Computed values

Q: What does PBEsol+SOC give for Ba2CoZnO2S2 (P3m1)?
A: The magnetic moment is 0.37 μB per atom.

Task: estimate the WC result for NiMoF6 (R-3).
Answer: magnetic moment 0.00 μB per atom

Task: estimate the DFT (r2SCAN) result for C14 Laves phase NbCo₂.
Answer: magnetic moment 1.26 μB per atom

Task: estimate the OFR2 result for CoRh (No. 62) (lattice fixed to that of CoNi).
Answer: magnetic moment 0.80 μB per atom

Task: estimate the DFT-PBEsol result for Gd₃Ni₃AlGa₂ (No. 38).
Answer: magnetic moment 2.37 μB per atom

Q: What does hybrid DFT (HSE06) give for CrZn₃Se₄ (No. 215) (spins antiparallel between neighbouring (110) planes)?
A: The magnetic moment is 0.00 μB per atom.

Task: estimate the optB88-vdW result for Sc₄TiCd₅ (No. 123).
Answer: magnetic moment 0.13 μB per atom

Task: estimate the r2SCAN+rVV10 result for CrFCl₂ (No. 71) (-1% isotropic strain within the (001) plane).
Answer: magnetic moment 0.75 μB per atom

Task: estimate the optB86b-vdW result for Y₂Co₅P₂ (No. 123) (+3% isotropic strain within the (001) plane).
Answer: magnetic moment 0.06 μB per atom

Task: estimate the MS-B86bl result for Pt₃Ni₅ (No. 166) (at p = 2.5 GPa).
Answer: magnetic moment 0.58 μB per atom

Q: What does DFT-PBEsol give for Y₂CoNi₃Si₄ (No. 115) (+1.5% biaxial strain in (100), no Poisson relaxation)?
A: The magnetic moment is 0.06 μB per atom.

Task: estimate the DFT-PBEsol result for RuFeCoGa (P42/mmc).
Answer: magnetic moment 1.06 μB per atom

Task: estimate the hybrid DFT (HSE06) result for K₂MnGeF₆ (No. 148) (ferromagnetic alignment).
Answer: magnetic moment 0.50 μB per atom

Task: estimate the r2SCAN0 result for CrNiF₆ (No. 148).
Answer: magnetic moment 0.00 μB per atom

Q: What does DFT (r2SCAN) give for YMnSb2 (P4/nmm)?
A: The magnetic moment is 0.00 μB per atom.

Q: What does DFT-PBEsol give for Cs₂CoF₆ (cesium hexafluorocobaltate(IV)) (No. 225)?
A: The magnetic moment is 0.11 μB per atom.

Q: What does DFT (LDA) give for FeSn (iron monostannide) (No. 191) (lattice fixed to that of FeGe)?
A: The magnetic moment is 0.54 μB per atom.

Task: estimate the HSEsol result for Pt₇Ni (No. 225) (remark: doubtful: the run may have ended in a false, metastable or unconverged electronic or spin state).
Answer: magnetic moment 0.52 μB per atom

Q: What does rVV10 give for CmPd₃ (No. 221)?
A: The magnetic moment is 0.00 μB per atom.

Task: estimate the DFT-PBEsol result for MgNi₂O₄ (No. 88) (FM state).
Answer: magnetic moment 0.29 μB per atom

Task: estimate the HSE12s result for MnFe (Cmmm) (+2.4% biaxial strain in the (010) plane) (remark: doubtful: the run may have ended in a false, metastable or unconverged electronic or spin state).
Answer: magnetic moment 3.01 μB per atom

Q: What does r2SCAN+D3(BJ) give for V₂Pt₃S₆Se₄ (No. 156) (lattice fixed to that of Nb₂Pt₃S₆Se₄)?
A: The magnetic moment is 0.15 μB per atom.

Q: What does DFT (r2SCAN) give for spinel nickel germanate?
A: The magnetic moment is 0.57 μB per atom.

Q: What does DFT (r2SCAN) give for BaFeSO₆ (No. 149)?
A: The magnetic moment is 0.22 μB per atom.